[r2SCAN] Hf3PdN [Cmcm]: calculated bandgap energy = 0.00 eV
[HSE06] Ru11TcO48 [P1]: calculated bandgap energy = 2.41 eV